First-principles data

crystal & space group & case & functional & undoped Seebeck coefficient at 600 K [μV K⁻¹] \\
\hline
OsTe2 & Pa-3 & temperature: 600, bands: hse06 & Boltzmann transport at a constant relaxation time (r²SCAN's bands fitted to HSE06's, without spin-orbit coupling) & -273 \\